Calculated properties

monoclinic Zr3Ga3Al in C2/m by PET-MAD-S 1.6 (machine-learned potential) → bulk modulus 111 GPa
layered perovskite NaLaTiO4(1 0 0) surface, 5.6 Å thin film by AM05 → ionization potential 4.2 eV